Q: What does Boltzmann equation in PET-MAD, on a structure that the potential relaxed and DFT didn't give for Lu2HfSe5 (C2/m, #12) (temperature: 300)?
A: The average lattice thermal conductivity at room temperature from the Boltzmann transport equation with a machine-learned potential is 3.23 W/m·K, the BTE-calculated κ_latt in the direction of easiest heat flow at room temperature (ML interatomic potential) is 4.77 W/m·K, the phonon thermal conductivity κ_ph in the direction where it is lowest, from the Boltzmann equation with an ML potential at room temperature is 1.50 W/m·K, the MLIP-based Boltzmann-transport lattice thermal conductivity anisotropy (highest/lowest direction) at room temperature is 3.18, the mean lattice contribution to the thermal conductivity at room temperature with all elements monoisotopic (Boltzmann equation, machine-learnt potential) is 3.25 W/m·K and the average fractional linewidth Γ/ω at room temperature from the phonon BTE with an ML potential is 2.20 %.

Q: What does DFT-HSE06 give for GaHfNbO6 (I-4, #82)?
A: The magnetization M is 0.00 μ_B/atom.